orthorhombic barium iron oxide (Ba4Fe4O9) [Fmmm] by r2SCAN meta-GGA -> ρ 5.85 g/cm³, E_coh 5.34 eV per atom
cubic manganese aluminum carbide (Mn3AlC) [Pm-3m] by DFT (PBE) -> ρ 6.17 g/cm³, signed distance to the hull of all other phases (positive above) -27 meV atom⁻¹, E_coh 4.78 eV per atom, density of states at the Fermi level 0.69 per eV per atom
monoclinic K2Ag2GeSe4 [P2/c] by r2SCAN+rVV10 -> ρ 4.79 g/cm³, signed distance to the hull of all other phases (positive above) 7 meV atom⁻¹, E_coh 3.28 eV per atom [observed: K2Ag2GeSe4 (orthorhombic): density 4.56 g/cm³ (X-ray density)]
triclinic Rb2AgPS4 [P-1] by r2SCAN+rVV10 -> ρ 3.41 g/cm³, signed distance to the hull of all other phases (positive above) 0 meV atom⁻¹, E_coh 3.48 eV per atom
CuCrO(PO4) [C2/c] by r2SCAN meta-GGA -> ρ 4.48 g/cm³, signed distance to the hull of all other phases (positive above) 12 meV atom⁻¹, E_coh 5.14 eV per atom
tetragonal lithium tin sulfide (Li4SnS4) [I4_1] by r2SCAN meta-GGA -> ρ 2.29 g/cm³, signed distance to the hull of all other phases (positive above) 63 meV atom⁻¹, E_coh 3.52 eV per atom [observed: Li4SnS4 (orthorhombic, Pnma): density 2.6 g/cm³ (100 K, X-ray density)]
monoclinic NaH2BS3O12 [C2] by r2SCAN+rVV10 -> ρ 1.98 g/cm³, signed distance to the hull of all other phases (positive above) 39 meV atom⁻¹, E_coh 4.48 eV per atom
monoclinic sodium thallium copper chloride (NaTl2CuCl5) [C2/c] by r2SCAN meta-GGA -> ρ 4.63 g/cm³, signed distance to the hull of all other phases (positive above) 55 meV atom⁻¹, E_coh 2.93 eV per atom